Computed values

SiN2 in Pa-3, cubic, (110) slab, 6.3 Å film | r2SCAN meta-GGA | surface formation energy: 4.6 J/m²
CsMnInCl6 in P312, trigonal, (11-20) slab, 9.8 Å film | DFT (PBEsol) | surface formation energy: 0.2 J/m²
Hg2SeTe in P-4m2, tetragonal, (100) slab, 20.2 Å film | DFT (PBEsol) | surface formation energy: 0.2 J/m²
RhCo4 in R-3m, rhombohedral, (10-11) slab, 8.8 Å film | optB88-vdW (remark: doubtful: it includes the strain energy of another functional's geometry) | surface formation energy: 2.7 J/m²
BaPtGa in P2_13, cubic, (001) slab, 6.8 Å film | AM05 (remark: doubtful: it includes the strain energy of another functional's geometry) | surface formation energy: 0.9 J/m²
CrPd3Au in C2/c, monoclinic, (001) slab, 4.5 Å film | r2SCAN meta-GGA (remark: not the ground state; doubtful: it includes the strain energy of another functional's geometry) | surface formation energy: 1.3 J/m²
FeIr2Pt in I-4m2, tetragonal, (100) slab, 3.8 Å film | PET-OMat-S (machine-learned potential) | surface formation energy: 2.3 J/m²
Ta4VGe3 in I4/mcm, tetragonal, (100) slab, 10.0 Å film | r2SCAN+SOC (remark: doubtful: it includes the strain energy of another functional's geometry) | surface formation energy: 2.6 J/m²